First-principles data

| Compound | Case | Functional | Remark | Core-level Mo 3d5/2 binding energy (from the Fermi level, calibrated to one measured line) [eV] | Core-level Mo 3d5/2 binding-energy shift (relative to the substrate's own line) [eV] |
|---|---|---|---|---|---|
| Mo(110), with half a layer of O in threefold hollows (2×1) | Mo atom (bonded to 6 C) of intact adsorbed Mo(CO)6, coverage 0.89 per nm² | PBEsol ΔSCF on r²SCAN+rVV10 geometries | its lab check passed, but had no case like this; at best metastable, as a reacted form is lower; less sure for a transition metal in a compound | 227.88 | -0.01 |